{"formula": "a-InGaZnO₄ cooled at a rate of 3 × 10¹² K/s", "case": "H atom (of a hydroxyl; nearest O at 0.992 and 1.79 Å; its O has Ga at 1.85 Å (which has 4 O), Ga at 2.14 Å (5 O)) at interstitial H (charge +1; as a hydroxyl; nearest metals Ga at 2.3 Å, Ga at 2.6 Å, In at 2.8 Å, In at 3.1 Å and In at 3.1 Å)", "xc": "HSE06 on r²SCAN geometries", "remark": "such values missed their lab check, which had only other elements; a learned potential made the glass", "quadrupole coupling C_Q of ²H [MHz]": 0.214, "field-gradient asymmetry η": 0.09}